First-principles data

outward diffusion of O at the Ni/Si-terminated NiSi(010) surface, axes b < a < c, the most weakly bound atom of an adsorbed layer of 10.4 O atoms/nm² (6 per cell), with the others left on the surface, from its most stable site up to 2.15 Å deep to that on the surface by r²SCAN+rVV10 + harmonic transition-state theory on rescaled rev-vdW-DF2 geometries and vibrations (remark: not checked against measurements; a whole plane shifted sideways, so it may depend on the slab's size; metastable, as a structure with another adatom moved lies lower) => log10 of the rate coefficient in 1/s at 200 °C 0.1, log10 of the rate coefficient in 1/s at 300 °C 2.3, log10 of the rate coefficient in 1/s at 400 °C 3.9
Si in place of one N atom in the top plane of the TiN(100) surface, Si relaxes off the site by r²SCAN+rVV10 on rescaled rev-vdW-DF2 geometries (remark: the same calculation in rev-vdW-DF2 missed its lab check on pure metals; reference state: run without spin, though it may be magnetic) => energy of segregation from the corresponding site 4.3 Å deep to this site (negative if favorable) -4.55 eV
amorphous phase of In-Ga-Zn-O with 2:3:1 cation stoichiometry, O atom (bonded to 1 In, 2 Ga and 1 Zn at 1.98 to 2.45 Å), quenched, defect-free, sample ID 6 by r²SCAN with semicore states (remark: such values missed their lab check; a learned potential made the glass) => C_Q(¹⁷O) -1.49 MHz
pre-reactive complex for the protonolysis reaction WCl5 + CH3CH2OH → W(CH3CH2O)Cl4 + HCl in the gas phase, doublet state by ωB97M-V//ωB97X-D3(BJ) (remark: not checked against measurements; strong spin-orbit coupling is left out) => enthalpy minus the summed enthalpies of the isolated reactants, all at 298 K -87.7 kJ mol⁻¹
reaction Rh(acac)(cod)* → Rh(cyclo[CCH2CH2CHCHCH2CH2CH])(acac)* + H* on Rh(211) precovered with 7.9 O per nm², 1.78 nm² cell, acac: acetylacetonate, cod: 1,5-cyclooctadiene by r²SCAN+rVV10//rev-vdW-DF2 (remark: the same calculation in rev-vdW-DF2 missed its lab check on clean surfaces' barriers; the surface itself rearranges; the slab's lower magnetic state isn't used) => barrier height from the adsorbed reactant to the transition state 0.97 eV
H-terminated Si(111) (one H per surface Si atom), recoil ejection of SiH from the surface, group recoil of SiH at polar 50° from the outward normal, random open azimuth, Si of the group 1.50 Å below the topmost atom with 3 bonds to surface Si atoms, 1.15 nm² slab cell, 0 K by RPBE on r²SCAN geometries (remark: the same calculation in r2SCAN missed its lab check on differences between elements' cohesive energies) => frozen-fragment dissociation energy for loss of neutral SiH 6.10 eV
CH4* scission to CH3* + H* on Si-terminated CoSi2 (111) precovered by 5.4 CH3 nm⁻², supercell area of 1.12 nm² by harmonic transition-state theory on RPBE//rev-vdW-DF2 (remark: the surface itself rearranges) => 200 °C forward rate constant, log10(k/s⁻¹) -6.4, 300 °C forward rate constant, log10(k/s⁻¹) -3.5, 400 °C forward rate constant, log10(k/s⁻¹) -1.5, log10 of the unblocked reaction probability per gas-surface encounter at 300 °C (no blocking by the layer) -17.2
clean InP(001)-2×4 with mixed dimers, reaction SbH3(g) → SbH2* + H* (dissociative adsorption; SbH2 goes to the In atom and H to the P atom) at the two atoms of one dimer (bare In and bare P), 2.77 nm² cell by transition-state theory on rev-vdW-DF2//r²SCAN+rVV10 (remark: r2SCAN+rVV10 missed its lab check on barriers) => log10 of the reaction rate per free site (s⁻¹) from the gas phase at 1 Torr and 400 °C 0.9, log10 of the reaction rate per free site (s⁻¹) from the gas phase at 1 Torr and 550 °C 1.3, log10 of the reaction rate per free site (s⁻¹) from the gas phase at 1 Torr and 700 °C 1.6, lg(k/s⁻¹) for passage over the barrier from the adsorbed state at 400 °C 7.1, lg(k/s⁻¹) for passage over the barrier from the adsorbed state at 550 °C 8.0, lg(k/s⁻¹) for passage over the barrier from the adsorbed state at 700 °C 8.6
P segregated to the coincidence interface between Rh(111) and Ti(0001), interfacial solute density of one atom per 1.00 nm², 16:13 surface cells in coincidence at 13.9°, titanium layer strained by 1.6% and 1.6% by RPBE (remark: the same calculation in r2SCAN missed its lab check; an idealized interface, with no sites tried inside the Ti; the conductor would break within itself first) => Rice-Wang ΔW_sep per solute, solute retained on the cleaved Ti surface (< 0 embrittling) -0.90 eV
grain-boundary diffusion of Co along the (11-23)[1-100] symmetric tilt boundary of hcp Ru by PBEsol (remark: the same calculation in r2SCAN missed its lab check) => migration energy of the Co–vacancy pair on Ru sites along [1-100] 1.16 eV, migration energy of the Co–vacancy pair on Ru sites along [11-2-2] 1.16 eV, energy barrier for Co interstitial or interstitialcy migration along [1-100] 0.65 eV
initially clean m-HfO2(-111) carrying 0.8 added HCl per nm², recoil ejection of Cl from the surface, chlorine at the very top of the slab, attached through 3 Cl–Hf bonds, recoiling perpendicularly outward, 0 K, 1.31 nm² cell by r²SCAN+rVV10 on r²SCAN geometries (remark: not checked against measurements) => unrelaxed removal energy of neutral Cl (all atoms fixed) 5.63 eV
cubic boron phosphide, W_i defect, charge state q = 0 by r²SCAN + T-matrix and Boltzmann transport (remark: this method missed its lab check; rough, as it's largely extrapolated to long waves; rough, as a distortion around the defect is nearly unstable; its structure depends on the supercell's size) => lattice part of the thermal conductivity at 300 K with 1 × 10²¹ defects per cm³ 15.5 W/m-K
the reaction Ir(cyclo[CCH2CH2CHCHCH2CH2CH])* → Ir* + cyclo[CCH2CH2CHCHCH2CH2CH]* on Ir(111) precovered with 3.9 N per nm², 1.03 nm² cell by optB88-vdW//rev-vdW-DF2 (remark: this method puts whole depositions too far uphill; the layer rearranges into a higher form than its reference, and a lower one may exist) => ΔE of reaction with adsorbates at infinite separation 1.47 eV
amorphous phase of In-Ga-Zn-O with 2:1:1 cation stoichiometry, O atom (bonded to 1 In, 1 Ga and 2 Zn; 2.96 Å from the defect) at an O vacancy holding one H (charge -1; as H on metal; the missing O was bonded to 3 In and 1 Zn; nearest metals In at 1.8 Å, In at 2.1 Å, Zn at 2.2 Å, In at 2.3 Å and Ga at 3.2 Å) by r2SCAN (remark: such values missed their lab check; a learned potential made the glass; it may ionize in a larger cell; metals trap two of the electrons, and in HSE06 such forms are almost never as stable as charge +1) => C_Q(¹⁷O) -2.80 MHz, electric field gradient asymmetry parameter 0.79
clean β-Si3N4(0001) slab, N atom (in C8H19N2Si; bonded to C and Si, and to Si of the surface; N-C 1.53 Å, N-Si 1.84 Å, N-surface Si 1.77 Å) of reacted SiH2(NHtBu)2 (split into C8H19N2Si (on N and Si), H (on Si) and 2 × H (on N)), surface concentration Γ = 0.67 nm⁻² by HSE06 ΔSCF on r²SCAN+rVV10 geometries (remark: its lab check passed, but had no case like this; the surface is metastable, as it has a lower form; other products may be lower) => N 1s binding energy (referenced to the vacuum level of the adsorbate-free surface, calibrated to one measured line) 403.36 eV, N 1s binding energy shift relative to the substrate peak 0.70 eV
gaseous S(OiPr)2⁺, doublet, cation of: diisopropoxosulfur by ωB97X-D3(BJ) => Hirshfeld charge on S 0.50 e, Hirshfeld charge on each isopropoxo ligand 0.25 e, Hirshfeld spin density on S 0.61, lowest Hirshfeld spin population on one isopropoxo ligand 0.18, highest Hirshfeld spin population on one isopropoxo ligand 0.22
m-zirconium oxide, Co_Zr defect, charge 0, spin 5/2, about C1 symmetry, nucleus: O with 1 Co at 2.14 Å and 2 Zr at 2.26 to 2.29 Å, 2.14 Å from the atom with the most spin by HSE06 => a_iso(¹⁷O) -18.0 MHz, electron–nuclear dipolar coupling constant T for ¹⁷O (A∥ = A_iso + 2T) -24.3 MHz, ¹⁷O quadrupolar coupling constant C_Q -14.4 MHz, asymmetry parameter η 0.25, spin density integrated over the atom's Voronoi cell 0.936 electrons, spin-up minus spin-down s occupation in the atom's PAW sphere 0.017 electrons
non-crystalline Ga-Zn oxide of metal composition Ga:Zn = 5:1, Ga atom (neighbours O at 1.81, 1.82, 1.87 and 1.88 Å; nearest metal Ga at 3.10 Å; 4.89 Å from the defect) at an O vacancy holding one H (charge 0; as H on metal; the missing O was bonded to 2 Ga and 2 Zn; nearest metals Zn at 1.8 Å, Ga at 1.9 Å, Ga at 2.0 Å, Zn at 2.2 Å and Ga at 3.3 Å) by HSE06 on r²SCAN geometries (remark: not checked against measurements; a learned potential made the glass; it may ionize in a larger cell; this method's Ga and In couplings were 30 to 70% too small in two measured radicals; the isotropic part lacks core polarization; this form is never the stable one in HSE06) => Fermi contact term of the ⁶⁹Ga nucleus 150 MHz, smallest-magnitude principal value of the ⁶⁹Ga hyperfine tensor 145 MHz, intermediate-magnitude principal component of the gallium-69 hyperfine interaction 145 MHz, gallium-69 principal hyperfine parameter A of largest magnitude 158 MHz
YAG (Y3Al5O12) (space group Ia-3d), Nb on Al's site, on the 16a site with 6 O neighbours at a mean 1.92 Å by r²SCAN with HSE06 band edges (remark: less sure for a partly filled d or f shell; the host's gap may be too narrow) => (2+/+) thermodynamic transition level above the valence band edge 3.94 eV, (2+/+) thermodynamic transition level below the conduction band edge 2.32 eV, (+/0) thermodynamic transition level above the valence band edge 4.86 eV, (+/0) thermodynamic transition level below the conduction band edge 1.40 eV, (0/-) thermodynamic transition level above the valence band edge 5.67 eV, (0/-) thermodynamic transition level below the conduction band edge 0.58 eV
gas-phase dissociative ionization e⁻ + VCl3(NEt2) → VCl3 + NEt2⁺ (rearranged) + 2 e⁻ by B2GP-PLYP-D3(BJ)//ωB97X-D3(BJ) (remark: not checked against measurements; spin-contaminated) => thermochemical reaction threshold ΔE(0 K) 7.37 eV
fluorinated α-Al2O3(0001) with 10.2 F/nm², reaction Al* + 3 F* + 2 Hacnac(g) → Al vacancy + AlF(acnac)2(g) + 2 HF(g) (acnac = 4-iminopent-2-en-2-olate) at a top Al atom (originally bonded to 3 F and 3 O), surface: rebuilt, cell area: 1.37 nm² by HSE06-D3(BJ)//r²SCAN+rVV10 (remark: r2SCAN+rVV10 missed its lab check on which materials etch; the surface has many rebuilt forms, and lower ones may exist) => overall reaction energy per atom removed 3.65 eV
amorphous HfO2 on amorphous Al2O3, O atom (bonded to 3 Al at 1.76 to 1.83 Å; 2.5 Å from the defect's centre; 3.8 Å into the amorphous Al2O3 from the other interface) at an O vacancy (charge +2; 5.1 Å into the amorphous Al2O3 from the interface) in a stack by PBEsol ΔSCF on HSE06 geometries (remark: atoms' shifts narrowly missed their lab check; one small model of the interface; includes a wider rearrangement of the stack) => O 1s BE shift (reference: mean peak position inside the amorphous Al2O3, defect absent) 0.46 eV, initial-state part of ΔE_B(O 1s) w.r.t. the mean E_B of interior sites in amorphous Al2O3 with the defect absent 0.25 eV, core-hole relaxation contribution to the O 1s chemical shift vs. the defect-free a-Al2O3 interior average 0.21 eV
gaseous Pt(OH)2, name: dihydroxoplatinum by binary-encounter-Bethe (BEB) theory on G0W0 levels//ωB97X-D3(BJ) (remark: not checked against measurements; a ground state's spin is unsure) => electron-impact total ionization cross section (TICS) at 70 eV 10.7 Å², electron-impact total ionization cross section (TICS) at 100 eV 10.7 Å², electron-impact total ionization cross section (TICS) at 200 eV 8.97 Å², electron-impact total ionization cross section (TICS) at 500 eV 5.51 Å², electron-impact total ionization cross section (TICS) at 1000 eV 3.40 Å²
TiAl (space group P4/mmm), L10 structure, in compression along [110], other stresses relaxed by PBEsol (remark: past the first instability in r2SCAN) => σ_true (compression positive) at compressive strain ε = 14% 35.3 GPa, σ_true (compression positive) at compressive strain ε = 16% 44.7 GPa, σ_true (compression positive) at compressive strain ε = 18% 55.7 GPa, σ_true (compression positive) at compressive strain ε = 20% 67.3 GPa, σ_true (compression positive) at compressive strain ε = 22% 81.0 GPa, σ_true (compression positive) at compressive strain ε = 24% 96.7 GPa